Compound & System & Functional & Remark & Reaction energy (each species adsorbed separately) [eV] \\
\hline
the reaction Ru(CH3CH)Cp(CO)2* → RuCp(CO)2* + CH3CH* on Ru(10-11) & - & r²SCAN+rVV10//rev-vdW-DF2 & this method puts whole depositions too far uphill & -0.78 \\
dissociation of adsorbed CH3NH2 into adsorbed CH3NH and H on Mo(111) & - & r²SCAN+rVV10//rev-vdW-DF2 & not checked against measurements & -0.80 \\
H*-assisted removal of one ligand from Ir(acac)2* as Hacac* to leave Ir(acac)* on Ir(211) & Hacac: acetylacetone (enol), acac: acetylacetonate & rev-vdW-DF2 & this method puts whole depositions too far uphill & 0.15 \\
reaction Rh(EtCp)(cod)* + O* → Rh(cyclo[CCH2CH2CHCHCH2CH2CH])(EtCp)* + OH* on Rh(211) & cod: 1,5-cyclooctadiene & RPBE//rev-vdW-DF2 & this method puts whole depositions too far uphill & -1.30 \\